Calculated properties

## Ag2MnSnSe4 (I-42m), on the lattice of Ag2CdSnSe4
r²SCAN results
mean nearest-neighbour distance: 2.609 angstrom
average of the 4 shortest interatomic distances from the Mn site: 2.593 angstrom

## Mn₃PtC (P-4m2), with the lattice vectors of Mn₃PtN
GGA-PBEsol results
mean nearest-neighbour distance: 2.060 angstrom
average of the 6 shortest interatomic distances from the C site: 1.919 angstrom

## SrPd7 (Fm-3m), on the lattice of CaPd7
r²SCAN results
mean nearest-neighbour distance: 2.815 angstrom
average of the 12 shortest interatomic distances from the Sr site: 2.815 angstrom

## VNb₄ (R-3m), with the lattice vectors of VMo₄
r²SCAN results
mean nearest-neighbour distance: 2.676 angstrom
average of the 8 shortest interatomic distances from the Nb site: 2.702 angstrom

## wurtz-stannite Ag₂CdSiS₄, +2.4% biaxial (010) strain at constant perpendicular cell length
r²SCAN results
mean nearest-neighbour distance: 2.308 angstrom
smallest first-neighbour distance of silicon: 2.144 angstrom
longest Si–neighbour distance in the first coordination sphere: 2.162 angstrom

## FeScF₆ (R-3), with the lattice vectors of FeAuF₆
r²SCAN results
mean nearest-neighbour distance: 1.946 angstrom
average of the 6 shortest interatomic distances from the Sc site: 2.021 angstrom

## BaZn2P2 (P-3m1), on the lattice of SrZn2P2
GGA-PBEsol results
mean nearest-neighbour distance: 2.550 angstrom
average of the 6 shortest interatomic distances from the Ba site: 3.065 angstrom

## Cd₃Hg₂Se₅ (I-4m2), +2% [100] uniaxial strain, lateral dimensions fixed
r²SCAN results
mean nearest-neighbour distance: 2.678 angstrom
smallest first-neighbour distance of mercury: 2.690 angstrom
longest Hg–neighbour distance in the first coordination sphere: 2.698 angstrom

## Y₆BiO₁₂ (R-3), -2.4% [0001] uniaxial strain, lateral dimensions fixed
r²SCAN results
mean nearest-neighbour distance: 2.167 angstrom
smallest first-neighbour distance of bismuth: 2.092 angstrom
longest Bi–neighbour distance in the first coordination sphere: 2.092 angstrom

## Rb3AgTe (P63/m), on the lattice of Cs3AgTe
r²SCAN results
mean nearest-neighbour distance: 3.474 angstrom
average of the 4 shortest interatomic distances from the Rb site: 3.812 angstrom

## Cs₂LiTlCl₆ (Fm-3m), +1.5% biaxial (001) strain at constant perpendicular cell length
r²SCAN results
mean nearest-neighbour distance: 2.832 angstrom
smallest first-neighbour distance of lithium: 2.600 angstrom
longest Li–neighbour distance in the first coordination sphere: 2.683 angstrom

## YSc₂InN (P4/mmm), +1.5% [110] uniaxial strain, lateral dimensions fixed
r²SCAN results
mean nearest-neighbour distance: 2.473 angstrom
smallest first-neighbour distance of nitrogen: 2.268 angstrom
longest N–neighbour distance in the first coordination sphere: 2.375 angstrom